crystal & space group & system & functional & remark & result \\
\hline
HgZnS$_{2}$ & Cm & substitutional Li on the Zn site (LiZn), 2a site (0.75, 0, 0.24), most favorable growth conditions for the defect & r2SCAN with HSE06 band edges & further charges may be stable & E$_{form}$ at the VBM (q = +1) 0.75 eV; E$_{form}$ at the VBM (q = -1) 0.99 eV \\
β-MoGe$_{2}$(110) surface & I4/mmm & MoGe$_{2}$ termination above MoGe$_{2}$ & r2SCAN & - & outward relaxation of surface Mo atoms relative to the slab center -0.15 Å; outward relaxation of surface Ge atoms relative to the slab center 0.04 Å \\
baddeleyite-type HfO$_{2}$ & - & defect pair of substitutional Sc on the Hf site and substitutional S on the O site (ScHf–SO) & HSE06 & the host may rearrange around S_O–Sc_Hf(+7); S_O–Sc_Hf(+7) may not be converged; a level of S_O–Sc_Hf may be missing & metastable (7+/6+) transition level above the valence band 1.59 eV; metastable (7+/6+) transition level below the conduction band 4.10 eV \\
CdZnSe2 & R3m & Al on Zn's site, in the growth that favours it most & r2SCAN+rVV10 with HSE06 band edges & - & defect formation energy with E$_{F}$ halfway between the VBM and CBM -0.32 eV \\
trigonal Y$_{2}$O$_{2}$S & - & substitutional N on the S site (NS) & HSE06 & - & (+/0) donor level above the valence band 0.94 eV; (+/0) donor level below the conduction band 3.20 eV; (0/-) acceptor level above the valence band 1.52 eV; (0/-) acceptor level below the conduction band 2.62 eV \\
Lu$_{2}$WO$_{6}$ & P2$_{1}$2$_{1}$2$_{1}$ & substitutional Mg on the Lu site (MgLu), 4a site (0.01, 0.1, 0.47), most favorable growth conditions for the defect & r2SCAN with HSE06 band edges & - & E$_{form}$ at the VBM (q = +1) 1.23 eV; E$_{form}$ at the VBM (q = 0) 2.10 eV; E$_{form}$ at the VBM (q = -1) 3.21 eV \\
Sc$_{2}$SbTe(10$\bar{1}$0) surface & P6$_{3}$/mmc & Te (out of Sc$_{2}$Te) termination above 2 Sc (out of Sc$_{2}$Te) and 2 Sb & r2SCAN+rVV10 & - & mean tensile surface stress (τ$_{11}$ + τ$_{22}$)/2 0.6 N/m \\
Ag$_{2}$Al$_{2}$Se$_{3}$S & C2 & Al vacancy (VAl) & HSE06 & - & (2-/3-) triple acceptor level above the valence band 1.62 eV; (2-/3-) triple acceptor level below the conduction band 0.88 eV \\
tetragonal Ga4Zn3PdSr2 (112) surface & P-4m2 & outermost layer ZnGa, subsurface Sr2PdZnGa2 & r2SCAN & - & mean tensile surface stress (τ$_{11}$ + τ$_{22}$)/2 0.6 N/m \\
AsP & P-3m1 & - & HSE06 & - & computed band gap of the monolayer 2.54 eV \\
C & - & H migration by the interstitial mechanism, diamond-cubic, charge -1 & CCSD(T) embedded in RPA+ & - & migration energy barrier for 3D percolation 2.30 eV \\
Sr$_{2}$InTaO$_{6}$ & C2/m & substitutional Ti on the Ta site (TiTa) & HSE06 & - & (+/-) transition level above the valence band 1.15 eV; (+/-) transition level below the conduction band 4.57 eV; (-/2-) double acceptor level above the valence band 5.00 eV; (-/2-) double acceptor level below the conduction band 0.72 eV \\
AuGeAs & C2 & N on As's site, in the growth that favours it most & r2SCAN with HSE06 band edges & - & E$_{form}$ at the VBM (q = 0) 2.93 eV \\
LaCuOTe & P4/nmm & (101) surface, ending in Te over CuO, from the bulk band edges & HSE06 & - & electron affinity χ 2.65 eV \\
Ti$_{2}$FePtSb$_{2}$ & I$\bar{4}$2d & H interstitial (H$_\text{i}$), optimal growth conditions for forming the defect & r2SCAN with HSE06 band edges & - & defect formation energy with E$_{F}$ halfway between the VBM and CBM 1.28 eV \\
tetragonal scheelite BiVO$_{4}$ & I4$_{1}$/a & vanadium on the Bi site & HSE06 & - & (2+/+) double donor level above the valence band 0.76 eV; (2+/+) double donor level below the conduction band 2.53 eV; (+/0) donor level above the valence band 1.33 eV; (+/0) donor level below the conduction band 1.95 eV; (0/-) acceptor level above the valence band 2.29 eV; (0/-) acceptor level below the conduction band 0.99 eV \\
hexagonal C40 TiSi$_{2}$(0001) surface & - & TiSi$_{2}$ termination above TiSi$_{2}$ & r2SCAN & - & surface energy σ 1.88 J/m2 \\
Mg$_{3}$ZnO$_{4}$ & Pm$\bar{3}$m & substitutional Ho on the Zn site (HoZn), optimal growth conditions for forming the defect & r2SCAN with HSE06 band edges & - & E$_{form}$ at the VBM (q = +1) -0.88 eV; E$_{form}$ at the VBM (q = 0) 3.30 eV \\
SrRu$_{3}$O$_{12}$(01$\bar{1}$2) surface & R3c & O termination above O and Ru & r2SCAN & - & average surface energy of the two slab faces 0.081 J/m2; mean direction-averaged surface stress (tensile positive) 0.1 N/m \\
Ba$_{2}$Sb$_{3}$(001) surface & P2$_{1}$/c & a half-occupied layer of Ba termination above a half-occupied layer of Ba and Sb & r2SCAN+rVV10 & - & surface energy σ 0.67 J/m2 \\
Ba$_{3}$Hf$_{2}$O$_{7}$ & I4/mmm & Hf vacancy (VHf) & r2SCAN with HSE06 band edges & - & (3-/4-) transition level above the valence band 2.01 eV; (3-/4-) transition level below the conduction band 3.18 eV \\
Sc$_{3}$InO(111) surface & Pm$\bar{3}$m & O termination above Sc$_{3}$In & r2SCAN & - & WF 4.33 eV \\
As$_{2}$Te$_{2}$Se & R$\bar{3}$m & Te vacancy (VTe) & r2SCAN+rVV10 with HSE06 band edges & further charges may be stable & (2+/0) transition level above the valence band 0.55 eV; (2+/0) transition level below the conduction band 0.27 eV \\
bixbyite In$_{2}$O$_{3}$ & Ia$\bar{3}$ & defect pair of the In vacancy and substitutional Ga on the In site (VIn–GaIn) & HSE06 & - & association energy (E$_{F}$ at midgap, positive means attraction) 0.42 eV; association energy (E$_{F}$ at the CBM, positive means attraction) 0.01 eV; association energy (neutral defects, positive means attraction) 0.42 eV \\